Simulation summary

Q: What does PBEsol give for N5TiW4 in P-6m2?
A: The density is 14.28 g/cm³, the mean distance to the nearest neighbour is 2.158 Å, the lattice constant a is 2.844 Å, the lattice constant c is 14.16 Å and the mean distance from the Ti site to its 6 nearest neighbours is 2.165 Å.

Task: estimate the r2SCAN result for theta-aluminium oxide.
Answer: computed smallest direct gap 5.856 eV
As measured, Al2O3 (sapphire, R-3c) has a band gap of 9.0 eV.

Task: estimate the PBEsol result for AlFe4Si2V in R-3m (remark: doubtful: the gap is so narrow that the bands may be inverted).
Answer: mean electron effective mass 1.88 electron masses

Task: estimate the PBEsol result for LuRu2Ga2B in P4/mmm.
Answer: bulk modulus 169 GPa

Q: What does LAK give for InPd2Sn in P4/mmm?
A: The density of states within about 0.2 eV of the Fermi level is 0.322 states/eV per atom.

Q: What does r2SCAN+rVV10 give for Hf2IrMn in I4/mmm?
A: The volume is 16.3 Å³ per atom.

Task: estimate the PBEsol result for ClF2K in R-3m.
Answer: computed band gap 3.16 eV

Q: What does PBEsol give for InSn in P4/mmm (at 4 GPa)?
A: The computed band gap is 0.00 eV.
As measured, InSn (phase not stated) at ambient pressure has a band gap of 0 eV (a metal, no gap).

Q: What does HISS give for As4Ca3P2Sr3 in P-62m?
A: The computed smallest direct gap is 1.929 eV.

Task: estimate the LDA result for InAlO3 in R-3.
Answer: formation energy -2.67 eV per atom

Task: estimate the r2SCAN+rVV10 result for Hg2Mg2S5Zn in R3m (-2.25% biaxial strain in the (11-20) plane, other dimensions held).
Answer: energy relative to the unstrained cell 11.01 meV/atom and mean in-plane stress, positive in tension -3.542 GPa

Task: estimate the PBEsol result for Ni5Ta in P-62m.
Answer: elastic constant C33 409.0 GPa, elastic constant C44 79.84 GPa, Poisson's ratio (Hill average) 0.343, longitudinal speed of sound in a polycrystal 5.546 km/s, transverse speed of sound in a polycrystal 2.713 km/s and elastic Debye temperature 403.2 K